DFT results

PBE0-D3(BJ) on r²SCAN+rVV10 geometries run on amorphous Zn2SiO4, reaction Si-O + NH3 → Si-NH2 + H-O of one molecule with one Si-O bond, at one 1.63 Å bond picked for a low transition state, with the attacked Si bonded to 4 O, and the leaving O to 1 Si and 2 Zn at angles of 112° and 141° to the bond (remark: a learned potential made the glass) finished: computed electronic gap of the cell at k = 0 before the gas molecule enters = 4.84 eV, computed HOMO–LUMO gap of the reactant-complex cell at Γ = 4.94 eV
PBE0-D3(BJ) on r²SCAN+rVV10 geometries run on methyl-terminated OSG (SiCOH) with Me/Si = 1.0 (Si22C22O33H66 cell), reaction Si-O + CH3OH → Si-OCH3 + H-O of one molecule with one Si-O bond, at one 1.64 Å bond picked for a low transition state, with the attacked Si bonded to 3 O and 1 C, and the leaving O to 2 Si at an angle of 127° to the bond (remark: the glass is a bond-switching model) finished: computed electronic gap of the cell at k = 0 before the gas molecule enters = 7.60 eV, computed HOMO–LUMO gap of the reactant-complex cell at Γ = 7.45 eV, computed Γ-point band gap of the cell at the transition state = 7.37 eV, computed Γ-point electronic gap of the cell in the reaction's final state = 7.60 eV